HSE06 multiphonon capture (equal parabolas, linear coupling) plus radiative capture predicts that the C point defect in the Al₁Ga₃₅N₃₆ host has a log10 of the hole capture coefficient of -6.69 cm³/s.

HSE06 multiphonon capture (equal parabolas, linear coupling) plus radiative capture predicts that Hg in GaN has a log10 of the hole capture coefficient of -10.6 cm³/s.

HSE06 multiphonon capture (equal parabolas, linear coupling) plus radiative capture gives Zn in Al14Ga22N36 a log10 of the hole capture coefficient of -5.58 cm³/s.

VASP (PBE+U) gives the Cd point defect in the Al₈Ga₂₈N₃₆ host a log10 of the hole capture coefficient of -7.23 cm³/s and a radiative electron capture coefficient of 0.478 10⁻¹³ cm³/s.

HSE06 multiphonon capture (equal parabolas, linear coupling) plus radiative capture predicts that the Sr point defect in the Ga₃₂In₄N₃₆ host has a log10 of the hole capture coefficient of -7.50 cm³/s.

HSE06 multiphonon capture (equal parabolas, linear coupling) plus radiative capture predicts that the Ca point defect in the Al₁₆Ga₂₀N₃₆ host has a log10 of the hole capture coefficient of -6.43 cm³/s.

VASP (PBE+U) gives the Cd point defect in the Al₁₃Ga₂₃N₃₆ host a log10 of the hole capture coefficient of -7.29 cm³/s and a luminescence energy of 2.88 eV.

VASP (HSE06 on PBE+U geometries) predicts that the Zn point defect in the Al₁₂Ga₂₄N₃₆ host has a log10 of the hole capture coefficient of -5.33 cm³/s and a radiative electron capture coefficient of 0.551 10⁻¹³ cm³/s.